Q: What does r²SCAN give for MgZn4Zr3 [I4/mmm]?
A: The density is 6.50 g/cm³, the energy above competing phases is 10 meV/atom, the cohesive energy is 3.37 eV/atom and the states at Fermi level is 0.34 per eV per atom.

Task: estimate the r2SCAN+U result for C4Co4Na12NbO28P3 [P1].
Answer: density 3.21 g/cm³ and energy above competing phases 18 meV/atom

Task: estimate the r2SCAN+rVV10 result for Bi5La9O5 [P4/n].
Answer: density 7.56 g/cm³, energy above competing phases -35 meV/atom, cohesive energy 5.80 eV/atom and states at Fermi level 0.35 per eV per atom

Task: estimate the r2SCAN+rVV10 result for C40 NbSi2 [P6222].
Answer: density 5.69 g/cm³, energy above competing phases -144 meV/atom, cohesive energy 6.03 eV/atom and states at Fermi level 0.34 per eV per atom
When it is measured, the density is 5.45 g/cm³ (pycnometric, pycnometry).

Q: What does r²SCAN give for MnScSi [Pnma]?
A: The density is 4.28 g/cm³, the energy above competing phases is -35 meV/atom, the cohesive energy is 4.65 eV/atom and the states at Fermi level is 0.61 per eV per atom.
When MnScSi (Fe2P type, P-62m) is measured, the density is 4.44 g/cm³ (X-ray density, X-ray diffraction).

Task: estimate the r²SCAN result for chalcopyrite As2GeMg.
Answer: density 4.16 g/cm³, energy above competing phases 8 meV/atom and cohesive energy 3.19 eV/atom

Task: estimate the r²SCAN result for SrLa31 [Pm-3m].
Answer: density 5.86 g/cm³, cohesive energy 3.86 eV/atom and states at Fermi level 1.231 per eV per atom

Task: estimate the r2SCAN+rVV10 result for Ca3PdPt8 [R3m].
Answer: density 13.86 g/cm³, energy above competing phases 10 meV/atom, cohesive energy 5.78 eV/atom and states at Fermi level 0.42 per eV per atom

Task: estimate the r²SCAN result for HoZrPt6 [P4/mmm].
Answer: density 17.86 g/cm³, energy above competing phases -10 meV/atom and states at Fermi level 0.39 per eV per atom

Q: What does r²SCAN give for Ni7ZnP2 [I4/mmm]?
A: The density is 7.85 g/cm³, the energy above competing phases is 21 meV/atom, the cohesive energy is 4.47 eV/atom and the states at Fermi level is 0.50 per eV per atom.

Task: estimate the r²SCAN result for AlMo3Nb3Sn [R3].
Answer: density 8.74 g/cm³, energy above competing phases 29 meV/atom and states at Fermi level 0.49 per eV per atom

Q: What does r²SCAN give for Cu4Li3Si2 [P-3m1]?
A: The density is 5.17 g/cm³, the energy above competing phases is 19 meV/atom, the cohesive energy is 3.51 eV/atom and the states at Fermi level is 0.26 per eV per atom.

Task: estimate the r²SCAN result for Nb8O32Pr7Sc [C2].
Answer: density 5.94 g/cm³ and energy above competing phases 18 meV/atom

Task: estimate the r2SCAN+rVV10 result for CuSb8Te7U8 [I4mm].
Answer: density 9.30 g/cm³, energy above competing phases 104 meV/atom, cohesive energy 4.60 eV/atom and states at Fermi level 0.47 per eV per atom

Task: estimate the r2SCAN+rVV10 result for CdNa2Te2 [Ibam].
Answer: density 4.48 g/cm³, energy above competing phases 27 meV/atom and cohesive energy 2.58 eV/atom

Q: What does r2SCANh give for Al24FeGa7N32 [Cm]?
A: The density is 4.02 g/cm³ and the energy above competing phases is 11 meV/atom.

Task: estimate the r²SCAN result for Fe2GaV [Fm-3m].
Answer: density 7.93 g/cm³, energy above competing phases 18 meV/atom, cohesive energy 4.37 eV/atom and states at Fermi level 0.35 per eV per atom

Task: estimate the r2SCAN+rVV10 result for BeTe4Zn3 [P-43m].
Answer: density 5.56 g/cm³, energy above competing phases 11 meV/atom and cohesive energy 2.86 eV/atom

Task: estimate the r2SCAN+rVV10 result for TlSe-type In0.5Ga0.5Te.
Answer: density 6.12 g/cm³, energy above competing phases 79 meV/atom, cohesive energy 3.02 eV/atom and states at Fermi level 0.05 per eV per atom

Task: estimate the r²SCAN result for Cu5Mn [C2/m].
Answer: density 8.61 g/cm³, energy above competing phases 26 meV/atom, cohesive energy 3.79 eV/atom and states at Fermi level 0.35 per eV per atom

Task: estimate the r²SCAN result for Hf2TiN2 [R-3m].
Answer: density 11.08 g/cm³, energy above competing phases 76 meV/atom, cohesive energy 6.96 eV/atom and states at Fermi level 0.32 per eV per atom

Q: What does r2SCAN+rVV10 give for C5H8O5N2 [P-1]?
A: The density is 1.75 g/cm³, the energy above competing phases is 107 meV/atom and the cohesive energy is 4.74 eV/atom.

Task: estimate the r²SCAN result for Al4La [I4/mmm].
Answer: density 3.87 g/cm³, energy above competing phases 3 meV/atom, cohesive energy 4.05 eV/atom and states at Fermi level 0.50 per eV per atom
Experimentally, Al4La (I4/mmm) has a density of 4.08 g/cm³ (tetragonal, X-ray density).

Q: What does r2SCAN+rVV10 give for CSeY2 [P63/mmc]?
A: The density is 5.54 g/cm³, the energy above competing phases is 13 meV/atom and the cohesive energy is 6.20 eV/atom.